Relaxed structures from a DFT study of SiH3CH3 adsorbed on Si-terminated Mo3Si(110) precovered with 7.4 Br per nm²

They can include metastable forms and reference structures, such as a clean host or a free molecule. Learned potentials proposed many of the starting structures, and made any amorphous part.

A slab (Br10CH6Mo48Si25), relaxed in rev-vdW-DF2 with the first 32 atoms held:
90
Lattice="11.9807 0 0 -3.9936 11.2955 0 0 0 27.5" pbc="T T F"
Si 5.99 0 6
Si 9.984 1.412 6
Si 1.997 2.824 6
Si 5.99 4.236 6
Si -1.997 5.648 6
Si 1.997 7.06 6
Si 5.99 8.472 6
Si -1.997 9.884 6
Mo 0.499 0.706 6.865
Mo 3.494 0.706 6.865
Mo -0.499 3.53 6.865
Mo 8.486 3.53 6.865
Mo 4.493 6.354 6.865
Mo 7.488 6.354 6.865
Mo 0.499 9.178 6.865
Mo 3.494 9.178 6.865
Mo 7.987 0.706 7.729
Mo 5.99 2.118 7.729
Mo 3.994 3.53 7.729
Mo 1.997 4.942 7.729
Mo 0 6.354 7.729
Mo -1.997 7.766 7.729
Mo 7.987 9.178 7.729
Mo 5.99 10.589 7.729
Mo 1.498 2.118 8.594
Mo 10.483 2.118 8.594
Mo 6.489 4.942 8.594
Mo 9.485 4.942 8.594
Mo 2.496 7.766 8.594
Mo 5.491 7.766 8.594
Mo -1.498 10.589 8.594
Mo 1.498 10.589 8.594
Si 4.01 1.42 9.438
Si 7.984 2.817 9.421
Si -0.014 4.249 9.421
Si 3.986 5.638 9.441
Si 7.99 7.051 9.441
Si -0.01 8.475 9.43
Si 4.002 9.886 9.429
Si -3.978 11.288 9.437
Mo 9.438 0.613 10.323
Mo 6.548 0.771 10.317
Mo 5.451 3.474 10.334
Mo 2.545 3.591 10.324
Mo 1.427 6.284 10.313
Mo 6.569 9.25 10.332
Mo -1.452 6.479 10.369
Mo -2.555 9.061 10.371
Mo 2.009 0.74 11.103
Mo 0.016 2.129 11.136
Mo 9.982 3.515 11.063
Mo 3.997 7.763 11.072
Mo 1.995 9.172 11.142
Mo -0.004 10.587 11.11
Mo 7.974 4.932 11.152
Mo 5.986 6.338 11.158
Mo 7.587 2.278 12.047
Mo 0.419 4.76 12.026
Mo 4.399 2.013 12.07
Mo 3.598 5.025 12.064
Mo 4.359 10.434 12.091
Mo 7.584 10.792 12.081
Mo 8.316 7.512 12.244
Mo -0.318 8.03 12.236
Si 6.044 0.027 12.704
Si 9.98 1.388 12.688
Si 9.979 5.598 12.661
Si 2.01 7.033 12.667
Si 5.97 8.469 12.671
Si -1.985 9.93 12.669
Si 2.058 2.872 12.854
Si 5.942 4.167 12.868
Br -0.767 4.841 14.503
Br -3.245 10.654 14.533
Br 4.869 0.831 14.59
Br 8.689 2.091 14.583
Br 3.046 6.188 14.582
Br 4.969 9.462 14.603
Br 8.285 7.305 14.753
Br -0.166 8.281 14.756
Br 1.838 2.648 15.14
Br 6.129 4.48 15.133
H -1.77 6.744 17.082
H 1.224 6.098 17.355
H -0.209 4.177 17.682
C -1.398 6.655 18.113
Si 0.114 5.547 18.189
H -1.16 7.666 18.473
H -2.21 6.253 18.736
H 0.605 5.415 19.593

A slab (Br10CH6Mo48Si25), relaxed in rev-vdW-DF2 with the first 32 atoms held:
90
Lattice="11.9807 0 0 -3.9936 11.2955 0 0 0 27.5" pbc="T T F"
Si 5.99 0 6
Si 9.984 1.412 6
Si 1.997 2.824 6
Si 5.99 4.236 6
Si -1.997 5.648 6
Si 1.997 7.06 6
Si 5.99 8.472 6
Si -1.997 9.884 6
Mo 0.499 0.706 6.865
Mo 3.494 0.706 6.865
Mo -0.499 3.53 6.865
Mo 8.486 3.53 6.865
Mo 4.493 6.354 6.865
Mo 7.488 6.354 6.865
Mo 0.499 9.178 6.865
Mo 3.494 9.178 6.865
Mo 7.987 0.706 7.729
Mo 5.99 2.118 7.729
Mo 3.994 3.53 7.729
Mo 1.997 4.942 7.729
Mo 0 6.354 7.729
Mo -1.997 7.766 7.729
Mo 7.987 9.178 7.729
Mo 5.99 10.589 7.729
Mo 1.498 2.118 8.594
Mo 10.483 2.118 8.594
Mo 6.489 4.942 8.594
Mo 9.485 4.942 8.594
Mo 2.496 7.766 8.594
Mo 5.491 7.766 8.594
Mo -1.498 10.589 8.594
Mo 1.498 10.589 8.594
Si 4.006 1.389 9.428
Si 7.974 2.811 9.424
Si -0.007 4.244 9.429
Si 8.006 7.064 9.432
Si -0.013 8.462 9.431
Si 3.974 9.893 9.41
Si 7.981 11.287 9.448
Si 3.988 5.635 9.456
Mo 9.418 0.629 10.319
Mo 5.44 3.447 10.326
Mo 2.533 3.582 10.33
Mo 1.45 6.277 10.301
Mo -2.552 9.116 10.338
Mo 6.531 9.231 10.325
Mo 6.549 0.802 10.401
Mo -1.446 6.42 10.37
Mo 0.021 2.116 11.089
Mo 9.982 3.512 11.089
Mo 7.982 4.941 11.114
Mo 5.993 6.385 11.104
Mo 4.007 7.772 11.134
Mo 1.986 9.167 11.115
Mo -0.025 10.554 11.146
Mo 1.995 0.701 11.153
Mo 4.329 1.953 12.043
Mo 0.439 4.778 12.048
Mo 4.38 10.383 12.023
Mo 3.538 5.036 12.082
Mo 8.354 7.647 12.076
Mo 7.56 10.667 12.061
Mo 7.676 2.405 12.196
Mo -0.365 7.914 12.207
Si 10.002 1.419 12.646
Si 5.984 4.281 12.66
Si 9.951 5.641 12.738
Si 2.036 7.002 12.706
Si 1.958 11.274 12.722
Si -2.057 9.875 12.835
Si 1.991 2.848 12.853
Si 6.007 8.486 12.852
H -0.862 8.038 13.909
H 2.3 7.321 14.34
Br -0.873 4.347 14.405
Br 4.689 1.208 14.52
Br 3.505 10.481 14.484
Br 10.909 0.48 14.564
Br 4.763 4.843 14.58
Br 8.642 6.748 14.57
Si 0.678 7.659 14.634
Br 7.857 2.677 14.72
Br 5.726 8.199 15.142
Br -2.075 10.205 15.123
Br 1.795 2.654 15.157
H 0.405 6.388 15.345
H 0.883 10.007 15.586
C 0.915 8.975 15.943
H 1.872 8.782 16.448
H 0.096 8.83 16.663

A slab (Br10CH6Mo48Si25), relaxed in rev-vdW-DF2 with the first 32 atoms held:
90
Lattice="11.9807 0 0 -3.9936 11.2955 0 0 0 27.5" pbc="T T F"
Si 5.99 0 6
Si 9.984 1.412 6
Si 1.997 2.824 6
Si 5.99 4.236 6
Si -1.997 5.648 6
Si 1.997 7.06 6
Si 5.99 8.472 6
Si -1.997 9.884 6
Mo 0.499 0.706 6.865
Mo 3.494 0.706 6.865
Mo -0.499 3.53 6.865
Mo 8.486 3.53 6.865
Mo 4.493 6.354 6.865
Mo 7.488 6.354 6.865
Mo 0.499 9.178 6.865
Mo 3.494 9.178 6.865
Mo 7.987 0.706 7.729
Mo 5.99 2.118 7.729
Mo 3.994 3.53 7.729
Mo 1.997 4.942 7.729
Mo 0 6.354 7.729
Mo -1.997 7.766 7.729
Mo 7.987 9.178 7.729
Mo 5.99 10.589 7.729
Mo 1.498 2.118 8.594
Mo 10.483 2.118 8.594
Mo 6.489 4.942 8.594
Mo 9.485 4.942 8.594
Mo 2.496 7.766 8.594
Mo 5.491 7.766 8.594
Mo -1.498 10.589 8.594
Mo 1.498 10.589 8.594
Si 3.986 1.408 9.435
Si 7.967 2.825 9.414
Si 0.01 4.237 9.423
Si 7.998 7.079 9.432
Si -0.009 8.477 9.426
Si 3.985 9.889 9.411
Si 7.991 11.279 9.444
Si 3.986 5.629 9.454
Mo 9.431 0.621 10.307
Mo 6.537 0.804 10.339
Mo 5.409 3.456 10.344
Mo 1.453 6.267 10.31
Mo -1.442 6.451 10.315
Mo 6.534 9.219 10.335
Mo 2.559 3.597 10.392
Mo -2.559 9.112 10.365
Mo 0.008 2.11 11.089
Mo 9.989 3.523 11.06
Mo 8.004 4.967 11.074
Mo 4 7.759 11.134
Mo 1.989 9.174 11.089
Mo 1.997 0.708 11.158
Mo 5.993 6.371 11.154
Mo -0.022 10.567 11.152
Mo 7.691 2.327 12.05
Mo 0.41 4.79 12.031
Mo 4.386 10.413 12.004
Mo 4.354 1.912 12.15
Mo 7.55 10.679 12.069
Mo 3.662 5.112 12.248
Mo 8.349 7.592 12.174
Mo -0.385 7.91 12.19
Si 1.985 11.278 12.647
Si 9.979 1.416 12.663
Si 6.027 4.259 12.668
Si -2.007 5.679 12.658
Si 2.02 7.061 12.677
Si 1.918 2.797 12.835
Si -2.044 9.902 12.832
Si 5.964 8.5 12.86
H -0.861 7.997 13.907
H 2.301 7.371 14.296
Br -1.085 4.475 14.434
Br 7.304 3.481 14.51
Br 3.407 10.807 14.49
Br 10.861 0.38 14.587
Br 4.541 1.567 14.649
Si 0.681 7.661 14.615
Br 8.535 7.103 14.693
Br 3.802 5.152 14.767
Br 1.487 2.62 15.083
Br 5.456 8.218 15.093
Br -1.99 10.312 15.087
H 0.46 6.388 15.338
H 0.878 10.03 15.51
C 0.937 9.006 15.888
H 1.912 8.836 16.369
H 0.142 8.866 16.637

A slab (Br10CH6Mo48Si25), relaxed in rev-vdW-DF2 with the first 32 atoms held:
90
Lattice="11.9807 0 0 -3.9936 11.2955 0 0 0 27.5" pbc="T T F"
Si 5.99 0 6
Si 9.984 1.412 6
Si 1.997 2.824 6
Si 5.99 4.236 6
Si -1.997 5.648 6
Si 1.997 7.06 6
Si 5.99 8.472 6
Si -1.997 9.884 6
Mo 0.499 0.706 6.865
Mo 3.494 0.706 6.865
Mo -0.499 3.53 6.865
Mo 8.486 3.53 6.865
Mo 4.493 6.354 6.865
Mo 7.488 6.354 6.865
Mo 0.499 9.178 6.865
Mo 3.494 9.178 6.865
Mo 7.987 0.706 7.729
Mo 5.99 2.118 7.729
Mo 3.994 3.53 7.729
Mo 1.997 4.942 7.729
Mo 0 6.354 7.729
Mo -1.997 7.766 7.729
Mo 7.987 9.178 7.729
Mo 5.99 10.589 7.729
Mo 1.498 2.118 8.594
Mo 10.483 2.118 8.594
Mo 6.489 4.942 8.594
Mo 9.485 4.942 8.594
Mo 2.496 7.766 8.594
Mo 5.491 7.766 8.594
Mo -1.498 10.589 8.594
Mo 1.498 10.589 8.594
Si 4.009 1.42 9.437
Si 7.984 2.817 9.421
Si -0.014 4.25 9.42
Si 3.986 5.639 9.441
Si 7.99 7.05 9.441
Si -0.01 8.475 9.429
Si 4.002 9.885 9.429
Si -3.978 11.288 9.437
Mo 9.438 0.613 10.323
Mo 6.548 0.771 10.317
Mo 5.451 3.474 10.334
Mo 2.545 3.591 10.324
Mo 1.427 6.284 10.313
Mo 6.568 9.249 10.332
Mo -1.452 6.479 10.369
Mo -2.556 9.061 10.371
Mo 2.009 0.74 11.103
Mo 0.016 2.129 11.136
Mo 9.981 3.515 11.063
Mo 3.997 7.763 11.072
Mo 1.995 9.172 11.142
Mo -0.004 10.587 11.11
Mo 7.974 4.932 11.152
Mo 5.986 6.339 11.158
Mo 7.587 2.278 12.048
Mo 0.419 4.758 12.025
Mo 4.398 2.013 12.07
Mo 3.595 5.024 12.064
Mo 4.359 10.434 12.091
Mo 7.584 10.792 12.081
Mo 8.316 7.51 12.244
Mo -0.318 8.031 12.235
Si 6.045 0.027 12.704
Si 9.98 1.387 12.687
Si 9.98 5.596 12.661
Si 2.011 7.034 12.667
Si 5.97 8.468 12.672
Si -1.985 9.931 12.669
Si 2.058 2.873 12.855
Si 5.941 4.167 12.866
Br -0.749 4.846 14.498
Br -3.246 10.653 14.532
Br 4.871 0.831 14.59
Br 8.691 2.095 14.585
Br 3.041 6.194 14.587
Br 4.971 9.463 14.604
Br 8.29 7.308 14.752
Br -0.177 8.277 14.753
Br 1.841 2.643 15.143
Br 6.124 4.479 15.132
H 8.941 4.851 16.694
H -0.338 6.12 17.527
C 9.19 4.819 17.764
H -2.259 7.551 17.882
H 9.659 3.848 17.98
Si -1.648 6.235 18.236
H 8.248 4.875 18.328
H -1.383 6.221 19.706
